Compound, Space group, System, experiment, Functional, Remark, Result
RuSn2, I4/mcm, -2% biaxial strain parallel to (110), -, PBEsol, -, "N(E) within ~0.2 eV of EF 0.691 states/eV per atom; strain energy Es 13.40 meV atom⁻¹; average in-plane normal stress (+ tensile, − compressive) -5.727 GPa"
monoclinic bismuth oxide, -, -0.8% biaxial strain parallel to (001), unstrained Bi2O3 (P21/c): band gap = 2.8 eV (approximate), HSE06, -, computed VBM–CBM gap 3.35 eV
MgCdZn3Te5, R3m, -, -, LDA, -, atomic volume 29.6 A^3/atom
Al2B3N5, R3m, at 20 GPa, -, SCAN0, -, computed smallest valence-to-conduction band gap at the same k-point 6.208 eV
double perovskite Ba2MnWO6, Fm-3m, -, -, HSE06, not the ground state, total magnetic moment per atom 0.50 μB/atom
Y4AsTe3, Cmmm, -, -, PBEsol, -, N(E) within ~0.2 eV of EF 0.417 states/eV per atom; polycrystalline shear modulus in the Voigt-Reuss-Hill approximation 35.93 GPa; E_VRH 91.90 GPa; Poisson's ratio (Hill) 0.279; polycrystalline longitudinal sound velocity 4.340 km s⁻¹; transverse elastic wave velocity in the polycrystal 2.403 km s⁻¹
BaCaNiSbO6, F-43m, -, -, TPSS, -, atomic volume 12.4 A^3/atom
Sn5SiC6, Cm, -, -, PET-OMat-S (machine-learned potential), -, formation energy 0.79 eV/atom
Fe5Al4Si, P4/mmm, +1.5% biaxial strain in the (110) plane, -, PBEsol, -, "N(E) within ~0.2 eV of EF 1.042 states/eV per atom; spin polarization near the Fermi level -59.87 %; largest single-site spin moment (m_max) 0.784 μB; strain energy Es 6.446 meV atom⁻¹; average in-plane normal stress (+ tensile, − compressive) 5.835 GPa"
KTlH2F4, I422, -, -, B3LYP, -, computed VBM–CBM gap 6.30 eV
CdZn7S4Se4, P3m1, -, -, r²SCAN, -, hole effective mass (harmonic mean over directions) 0.487 m₀
TiTaMnNi, F-43m, -, -, RPA@PBEsol, doubtful: it includes the strain energy of another functional's geometry, formation energy -0.21 eV/atom
Mg2ScPd3, P4/mmm, -, -, PBEsol, -, atomic volume 16.2 A^3/atom
Be2SSe, I-42d, -, -, r²SCAN, -, hole effective mass (harmonic mean over directions) 0.570 m₀; polycrystalline shear modulus in the Voigt-Reuss-Hill approximation 62.46 GPa; E_VRH 151.7 GPa; elastic stiffness c11 148.5 GPa; elastic stiffness c12 58.38 GPa
BaScSiF, P4/nmm, -1.5% biaxial strain parallel to (100), -, HSE06, -, unit cell dimension c 9.233 Å; mass density 3.861 g/cm³; average distance from each atom to its closest neighbor 2.671 Å; distance from barium to the closest atom in its first coordination shell 2.656 Å; d_max from Ba to its first coordination shell 2.693 Å; strain perpendicular to the (100) plane 0.837 %
Ni2CuSi, I4/mmm, -, -, LDA, -, N(E) within ~0.2 eV of EF 0.520 states/eV per atom; ⟨vF⟩ 5.131 10⁵ m/s
In2Al2NP3, Pmm2, -, -, HSE06, -, lattice parameter a 3.881 Å; length of lattice vector b 7.662 Å; unit cell dimension c 5.348 Å; mass density 4.078 g/cm³; average distance from each atom to its closest neighbor 2.208 Å; distance from phosphorus to the closest atom in its first coordination shell 2.359 Å
Cd2AlBiO6, R3, -, -, OFR2, -, computed smallest valence-to-conduction band gap at the same k-point 0.924 eV
OsNi5, Cmmm, -, -, MACE-MPA-0 (machine-learned potential), -, lowest q = 0 optical phonon frequency ν_opt (minus sign if imaginary) 141.2 1/cm
Ba2AuBi, Fm-3m, -, -, PBEsol+D3(BJ), -, lowest q = 0 optical phonon frequency ν_opt (minus sign if imaginary) 42.09 1/cm
Ca2TlIO6, R3, -, -, r²SCAN, -, atomic volume 15.5 A^3/atom
InAl4SbAs4, R3m, -, -, PET-OMAD-S (machine-learned potential), -, lowest q = 0 optical phonon frequency ν_opt (minus sign if imaginary) 36.05 1/cm
RbSc2Cl7, Cmmm, -, -, G0W0+BSE, -, binding energy Eb of the lowest-energy direct exciton 0.935 eV; BSE refractive index at 589 nm 1.871
KAuF6, R-3, on the lattice of RbAuF6, -, PBEsol, -, lowest q = 0 optical phonon frequency ν_opt (minus sign if imaginary) 36.14 1/cm; average electronic part of the relative permittivity 2.367; static refractive index n(0) averaged over directions 1.538; double refraction (ne − no) 0.039